DFT-PBE gives BGeTa (space group No. 63) a crystal density of 11.54 g/cm3, an energy relative to competing phases of 201 meV/atom, a cohesion energy of 6.39 eV/atom and a density of states at the Fermi level of 0.15 per eV per atom.
DFT-PBE predicts that BiEu3N (space group No. 221) has a crystal density of 8.70 g/cm3, a cohesion energy of 3.71 eV/atom and a density of states at the Fermi level of 0.82 per eV per atom.
DFT-PBE gives CsAlF4 (cesium tetrafluoroaluminate) (space group No. 15) a crystal density of 2.87 g/cm3, an energy relative to competing phases of 29 meV/atom and a cohesion energy of 4.78 eV/atom.
r²SCAN+U predicts that CuMnF4 (space group C2/m) has an energy relative to competing phases of 37 meV/atom.